DFT results

[DFT-r2SCAN] Hf4Ta2TlPbB8 (Imm2): theoretical bandgap = 0.00 eV
[HSE06 with spin-orbit coupling] BeSiAs2 (Pmc21): theoretical bandgap = 1.13 eV
[r2SCAN+U] Li2SnV2O6 (Pnma): theoretical bandgap = 1.42 eV
[r2SCAN+D4] Bi3S4 (R-3m): theoretical bandgap = 0.00 eV